## Si(100)-(2×1), with one H on each dimer atom, band of the bend of SiH bonded to three Si (2 modes per cell) at the reacting site before the step Si-H* + Hf(NEtMe)4 → Si-NEtMe* + HfH(NEtMe)3, 1.2 nm² cell
PBEsol results
harmonic band position averaged over modes with intensities as weights: 582 1/cm